Simulation summary

Crystal & Space group & System & Method & Remark & Result \\
\hline
monoclinic zirconium dioxide & P2_1/c, monoclinic & (Y(Zr)–Ge(Zr)) defect complex & HSE06 & the host may rearrange around Ge_Zr–Y_Zr(+1); the host may rearrange around Y_Zr(+1) & binding energy E_b for Fermi level at the host's own trapped hole's level (positive = bound) 0.33 eV \\
(110)-oriented YFe4P12 surface & Im-3, cubic & outermost layer 2 P, subsurface Fe2P2 & r2SCAN & - & work function 4.94 eV \\
(010)-oriented ordered SrSe0.2S0.8 surface & C2/m, monoclinic & outermost layer Sr5SeS4, subsurface Sr5SeS4, from the bulk band edges & HSE06 & - & ionization energy 5.17 eV \\
(001)-oriented SrMnNiP2 surface & I-4m2, tetragonal & outermost layer half a plane of Sr, subsurface P & r2SCAN & - & γ_surf 0.82 J/m^2 \\
LiRhCl4 & P2/m, monoclinic & - & HSE06 & - & calculated band gap of the monolayer 2.65 eV \\
(101)-oriented GaCrTeO6 surface & P4_2nm, tetragonal & outermost layer O, subsurface Cr, from the bulk band edges & r²SCAN+U & - & ionization energy 6.35 eV \\
(001)-oriented U2W3Si4 surface & P2_1/c, monoclinic & outermost layer half a plane of W, subsurface U & r2SCAN & - & change in distance of the outermost W atoms from the slab midplane on relaxation -0.45 Å \\
Fe7Ir & P4/mmm & (101) surface, ending in half a plane of Fe over 2 Fe and FeIr & r2SCAN & - & work function 3.89 eV \\
Li2ScIO6 & R3, rhombohedral & V(Li) center, Wyckoff position 3a at (0, 0, 0.49), chemical potentials set by the host's decomposition phases & r²SCAN with HSE06 band edges & further charges may be stable & E_form at the VBM (q = +1) 1.93 eV; E_form at the VBM (q = 0) 1.81 eV; E_form at the VBM (q = -1) 3.01 eV \\
double perovskite Sr2NdTaO6 & - & V(Ta) center & r²SCAN with HSE06 band edges & 4f levels left out & transition level (5−/3−) above E_v 2.36 eV; transition level (5−/3−) below E_c 2.91 eV \\
cubic scandia & Ia-3, cubic & (V(O)–Zr(Sc)) defect complex & HSE06 & - & binding energy E_b for Fermi level at the host's own trapped hole's level (positive = bound) -0.86 eV; binding energy E_b for E_F = E_v + E_g/2 (positive = bound) -0.86 eV; binding energy E_b for n-type limit, E_F = E_c (positive = bound) 0.25 eV; binding energy E_b for neutral defects (positive = bound) 0.47 eV \\
Sr2YNbO6 & P21/c & (010) surface, ending in O over O and SrO & r2SCAN & - & E − E_VBM of occupied surface states 0.58 eV; mean tensile surface stress (τ_11 + τ_22)/2 0.8 N/m \\
Gd0.25La1.75CuO4 & I4/mmm & random alloy & r2SCAN & - & volume 14.2 Å³ per atom \\
Tl2Nb6VCl18 & R-3 & (10-11) surface, ending in Cl over V and, on the other side, ending in Cl over 2 Cl & r²SCAN+U & - & mean surface excess energy per unit area 0.22 J/m^2; isotropic part of the mean tensile surface stress -0.1 N/m \\
tetragonal rutile tin dioxide & - & (Zn(Sn)–Ga(Sn)) defect complex & HSE06 & - & binding energy E_b for n-type limit, E_F = E_c (positive = bound) -0.72 eV \\
ScS0.733As0.267 & Fm-3m & random alloy & r2SCAN & - & mixing energy per atom (ΔE_mix) -10.2 meV atom⁻¹; regular solution parameter Ω -0.104 eV per shared site; volumetric mass density 3.98 g/cc; relative volume of mixing ΔV_mix/V_Vegard 0.3 % \\